Computed values

* trigonal Ge1 Mn1 N2 in P3m1, (0001)-plane biaxial strain: +2%: HSEsol (remark: not the ground state) maximum spin magnetic moment on a single atom 4.305 μ_B; vs measured: unstrained Ge1 Mn1 N2 (phase not stated): ordered moment = 4.8 μB (for Mn, 4.2 K)
* Cs5Cl4I in P4/mmm: PBE mean atomic volume 46.0 Å3/atom
* MgZn3O4 in P3m1, -3.6% biaxial strain in the (0001) plane: SevenNet-0 (machine-learned potential) ΔE vs. the undeformed cell 22.08 meV/atom, average in-plane stress (tensile positive) -8.193 GPa
* tetragonal Mg1 O2 Sn1 in P4mm: PBE+D3(BJ) unit-cell parameter a 3.868 angstrom, lattice constant c 4.596 angstrom, ρ 4.225 g cm⁻³, mean NN distance 2.058 angstrom, smallest first-neighbour distance of tin 2.218 angstrom, maximum distance from Sn to its first-shell neighbors 2.218 angstrom